ordered K₂AgAuSe₁.₅S₀.₅ (space group Imm2, #44)
functional: MACE-MPA-0 (machine-learned potential)
transverse speed of sound in a polycrystal: 1.698 km/s
elastic Debye temperature: 185.5 K

TiCu₃O₄ (space group Cm, #8), nickel atom occupying a copper lattice site (Ni_Cu) (3-fold site), 1 in 9
functional: r²SCAN
density of states within about 0.4 eV of the Fermi level: 0.320 states/eV per atom
spin polarisation near the Fermi level: -17.93 %
net spin moment of the cell: 1.986 μB
largest spin moment on one atom: 1.702 μB

ScCu4P2 (space group R-3m), (11-20) surface, 3.9 Å film
functional: DFT-LDA
work function: 4.67 eV

Ga5Al3As2Sb6 (space group Pm), neutral Al vacancy (next to 4 Sb), 32-atom cell, from the pure elements
functional: SOGGA
remark: doubtful
formation energy: 1.60 eV

Ti₆InSb₂ (space group P-62m, #189)
functional: r²SCAN
formation energy: -0.35 eV per atom

MgSc₂HfO₆ (space group R3, #146), neutral scandium-on-hafnium antisite (Sc_Hf), 40-atom cell
functional: r²SCAN
mean outward shift of the defect site's first shell of neighbours: 0.032 Å
largest shift of a host atom: 0.043 Å

RhAsS (space group P2₁3, #198), (110)-oriented surface, 8.1 Å film
functional: r²SCAN+D3(BJ)-ATM
ionization potential: 4.51 eV

Rb₂Ni₃S₄ (space group Fmmm, #69), (110)-oriented surface, 5.0 Å film
functional: r²SCAN+rVV10
electron affinity: 2.93 eV

VMo₄ (space group C2/m, #12), (001)-oriented surface, 10.7 Å film
functional: HSE
calculated band gap: 0.00 eV

BaPtZnIn (space group R3m, #160)
functional: r²SCAN
volume: 26.7 Å³ per atom

CaMgPt₂Al (space group I-4m2, #119), (100)-oriented surface, 10.2 Å film
functional: HSE
calculated band gap: 0.00 eV

Mo₂NiAl₉ (space group P1, #1), neutral aluminum-on-molybdenum antisite (Al_Mo) (next to 9 Al and 3 Ni), 36-atom cell, from the pure elements
functional: optB88-vdW
remark: doubtful: it includes the strain energy of another functional's geometry
formation energy: -0.20 eV

NdNi2Ge2 (space group I4/mmm), (100) surface, 8.1 Å film
functional: PET-OMat-S (machine-learned potential)
surface energy: 1.28 J/m²

AlB₃N₄ (space group P-43m, #215), neutral missing nitrogen atom (v_N), 64-atom cell, from the pure elements
functional: r²SCAN+rVV10
remark: doubtful: it includes the strain energy of another functional's geometry
formation energy: 5.18 eV

ordered PdTeSe₀.₅S₀.₅, two-dimensional (2D) nanosheet
functional: r²SCAN+D3(BJ)
lattice constant a: 3.821 Å
height between the outermost atoms: 7.694 Å

Na₂CdBr₄ (space group Cmmm, #65), neutral cadmium self-interstitial (Cdᵢ), 28-atom cell, from the pure elements
functional: r²SCAN+SOC
remark: doubtful: it includes the strain energy of another functional's geometry
formation energy: 1.50 eV

Pd₂AuSn₄ (space group R-3m, #166)
functional: r²SCAN
calculated band gap: 0.00 eV

BaAu₄As₂ (space group C2/m, #12)
functional: r²SCAN+D3(BJ)-ATM+SOC
density of states within about 0.2 eV of the Fermi level: 0.243 states/eV per atom

ordered Cs₀.₅K₀.₅MgSb₀.₇₅As₀.₂₅ (space group I4mm, #107)
functional: GGA-PBEsol
bulk modulus: 20 GPa

Y₂PtSi₃ (space group P6/mmm, #191), germanium atom occupying a silicon lattice site (Ge_Si), 1 in 12
functional: AM05
density of states within about 0.4 eV of the Fermi level: 0.343 states/eV per atom

TaW2MoP4 (space group P3m1), Bi substituting for W (site 1 of 2), 1 in 8
functional: r²SCAN+SOC
density of states within about 0.4 eV of the Fermi level: 0.383 states/eV per atom

Y₅AuTe₄ (space group I4/m, #87), (001)-oriented surface, 6.1 Å film
functional: rMS-RPBEl
work function: 3.07 eV

CaMgZn2Al (space group I-4m2), (100) surface, 6.3 Å film
functional: GGA-PBEsol
work function: 3.62 eV

MnNi2Al3 (space group P4/mmm)
functional: GGA-PBEsol
bulk modulus: 162 GPa